Calculated properties

Fe7Ni5 (space group No. 65), B in an interstitial position (B_i) by r2SCAN meta-GGA -> B binding energy (one added atom) -0.39 eV, excess volume of the cell with one added B atom over the pristine cell 7.9 Å³, total magnetic moment of the cell with one extra B atom relative to the pristine cell -1.31 Bohr magnetons
La2Ir2Si (space group No. 15), B in an interstitial position (B_i) by r2SCAN meta-GGA -> B binding energy (one added atom) 0.18 eV, excess volume of the cell with one added B atom over the pristine cell 22.7 Å³, total magnetic moment of the cell with one extra B atom relative to the pristine cell 0.00 Bohr magnetons
Ti3NiAl2C (space group Fd-3m), interstitial B by r2SCAN meta-GGA -> B binding energy (one added atom) 0.52 eV, excess volume of the cell with one added B atom over the pristine cell 3.5 Å³, total magnetic moment of the cell with one extra B atom relative to the pristine cell 0.00 Bohr magnetons
Hf3GaC (space group No. 63), B in an interstitial position (B_i) by r2SCAN meta-GGA -> B binding energy (one added atom) -0.76 eV, excess volume of the cell with one added B atom over the pristine cell 8.6 Å³, total magnetic moment of the cell with one extra B atom relative to the pristine cell 0.00 Bohr magnetons
ZnZr8N4 (space group No. 87), B in an interstitial position (B_i) by r2SCAN meta-GGA -> B binding energy (one added atom) 0.46 eV, excess volume of the cell with one added B atom over the pristine cell 5.8 Å³, total magnetic moment of the cell with one extra B atom relative to the pristine cell 0.00 Bohr magnetons
NbIrGe (space group No. 62), B in an interstitial position (B_i) by r2SCAN meta-GGA -> B binding energy (one added atom) -0.97 eV, excess volume of the cell with one added B atom over the pristine cell 7.2 Å³, total magnetic moment of the cell with one extra B atom relative to the pristine cell 0.00 Bohr magnetons
TaNbC (space group No. 156), B in an interstitial position (B_i) by r2SCAN meta-GGA -> B binding energy (one added atom) 0.16 eV, excess volume of the cell with one added B atom over the pristine cell 5.7 Å³, total magnetic moment of the cell with one extra B atom relative to the pristine cell 0.00 Bohr magnetons
ordered Hf0.5Zr2.5N2 (space group No. 12), B in an interstitial position (B_i) by r2SCAN meta-GGA -> B binding energy (one added atom) 1.79 eV, excess volume of the cell with one added B atom over the pristine cell 5.4 Å³, total magnetic moment of the cell with one extra B atom relative to the pristine cell 0.00 Bohr magnetons